Calculated properties

Q: What does r²SCAN give for N on P's site next to a vacancy of In in zinc-blende InP (F-43m) (charge -3, atom: N with 3 In at 2.12 Å, part of the defect)?
A: The net Bader charge on N in the ground state is -1.22 e.

Task: estimate the HISS result for near-interfacial interstitial C in a stack of nitrided SiO2 on the polar faces of 4H-SiC (2.2 Å into the amorphous SiO2 from interface 2, the C face, (000-1), of 4H-SiC against nitrided SiO2, bonded to 1 O + 1 Si at charge +2, bonded to 1 O + 2 Si at charge -2) (remark: one site in one model; includes a wider rearrangement of the stack; not converged with the cell's size; the same calculation in HSE06 missed its lab check).
Answer: ε(+2/0) − E_VBM, 4H-SiC 1.25 eV

Task: estimate the transition-state theory on r2SCAN+rVV10 result for a single Pt adatom on Cu(110) (remark: this method missed its lab check on barriers; the prefactor is assumed, and may be tenfold off).
Answer: rate constant k_ex(25 °C) per path for exchange with a surface atom 1.1e+07 s⁻¹, rate constant k_ex(100 °C) per path for exchange with a surface atom 1.2e+08 s⁻¹, rate constant k_ex(250 °C) per path for exchange with a surface atom 1.9e+09 s⁻¹ and rate constant k_ex(400 °C) per path for exchange with a surface atom 8.8e+09 s⁻¹

Task: estimate the r2SCAN+rVV10 result for the reaction Y* + 3 F* + 3 SiI4(g) → Y vacancy + YI3(g) + 3 SiFI3(g) at a top Y atom (originally bonded to 8 F) on YF3(010) (1.66 nm² cell) (remark: this method missed its lab check on which materials etch).
Answer: overall energy of reaction per atom etched 5.10 eV